Simulation summary

Formula & Space group & Functional & Result \\
\hline
Sb4SiS8 & F-43m & a photovoltaic cell's simulation (drift-diffusion, with HSE06's gap and AMSET on r²SCAN's bands) & power conversion efficiency under 450 nm laser illumination 32.5 %; FF (laser, λ = 450 nm) 84 %; short-circuit responsivity under a 450 nm laser 356 mA/W; open-circuit photovoltage under laser excitation at 450 nm 1.09 V \\
hexagonal ErGaO3 & - & a photovoltaic cell's simulation (drift-diffusion, with HSE06's gap and AMSET on r²SCAN's bands) & power conversion efficiency under 450 nm laser illumination 0.00 % \\
Er2OS2 & P2_1/c, monoclinic & a photovoltaic cell's simulation (drift-diffusion, with HSE06's gap and AMSET on r²SCAN's bands) & power conversion efficiency under 450 nm laser illumination 0.00 % \\
MgGeAs2 & I-42d, tetragonal & a photovoltaic cell's simulation (drift-diffusion, with HSE06's gap and AMSET on r²SCAN's bands) & power conversion efficiency under 450 nm laser illumination 38.45 %; FF (laser, λ = 450 nm) 86 %; short-circuit responsivity under a 450 nm laser 363 mA/W; open-circuit photovoltage under laser excitation at 450 nm 1.24 V \\